Simulation summary

AM05 run on Ga3In2AsP4 (space group #160) (remark: doubtful: it includes the strain energy of another functional's geometry) finished: formation energy = -0.27 eV/atom
TPSS run on AlB4N5 (space group #119) finished: formation energy = -1.07 eV/atom
DFT (r2SCAN) run on IrYP (space group #189) finished: formation energy = -1.24 eV/atom
r2SCAN+rVV10 run on WPbRaO6 (space group #149) finished: formation energy = -2.13 eV/atom